DFT results

Calculations on Ni2CuGa2 (P4/mbm) with r²SCAN yield an unscreened Drude plasma energy of 5.38 eV, a minimum unscreened plasma energy over polarizations of 5.02 eV, a position of the lowest plasmon resonance of 14.71 eV, a solar absorptance of an opaque sample of 43 %, a VLT (10 nm film) of 21 % and a spectral width of the indefinite-permittivity range of 0.00 eV.
With r²SCAN, we obtain for CuZnGa (Pnma) an unscreened Drude plasma energy of 7.35 eV, a minimum unscreened plasma energy over polarizations of 6.68 eV, a position of the lowest plasmon resonance of 13.92 eV, a −ε_1/ε_2 at 633 nm of 0.76, a solar absorptance of an opaque sample of 26 % and a VLT (10 nm film) of 22 %.
Calculations on SrCaZnSi3 (Fmmm) with r²SCAN yield an unscreened Drude plasma energy of 3.42 eV, a minimum unscreened plasma energy over polarizations of 2.26 eV, a position of the lowest plasmon resonance of 13.39 eV, a solar absorptance of an opaque sample of 58 %, a VLT (10 nm film) of 50 % and a spectral width of the indefinite-permittivity range of 0.00 eV.
With r²SCAN, we obtain for Ti5Re4Rh (P4/mmm) an unscreened Drude plasma energy of 5.24 eV, a minimum unscreened plasma energy over polarizations of 3.93 eV, a position of the lowest plasmon resonance of 12.82 eV, a solar absorptance of an opaque sample of 39 %, a VLT (10 nm film) of 21 % and a spectral width of the indefinite-permittivity range of 0.00 eV.
Calculations on TaFe2Al5 (I4/mmm) with r²SCAN yield an unscreened Drude plasma energy of 2.04 eV, a position of the lowest plasmon resonance of 18.13 eV, a solar absorptance of an opaque sample of 45 %, a VLT (10 nm film) of 21 % and a ⟨ε_2^inter⟩ (800–2500 nm) of 36.
Calculations on Mg6MnCrO8 (P4/mmm) with r²SCAN+U yield an unscreened Drude plasma energy of 1.74 eV, a minimum unscreened plasma energy over polarizations of 0.58 eV, a position of the lowest plasmon resonance of 1.33 eV, an interband transition threshold of 0.44 eV, a transparency bandwidth above the plasmon resonance of 4.89 eV and a solar absorptance of an opaque sample of 86 %.
Calculations on Pd3AgZn4 (Pmmm) with r²SCAN yield an unscreened Drude plasma energy of 7.19 eV, a minimum unscreened plasma energy over polarizations of 6.21 eV, a −ε_1/ε_2 at 633 nm of 1.8, a solar absorptance of an opaque sample of 24 %, a VLT (10 nm film) of 48 % and a spectral width of the indefinite-permittivity range of 0.00 eV.
With r²SCAN, we obtain for TaNi2Ir (Cmcm) an unscreened Drude plasma energy of 2.14 eV, a minimum unscreened plasma energy over polarizations of 1.83 eV, a position of the lowest plasmon resonance of 16.71 eV, a solar absorptance of an opaque sample of 39 %, a VLT (10 nm film) of 12 % and a spectral width of the indefinite-permittivity range of 0.00 eV.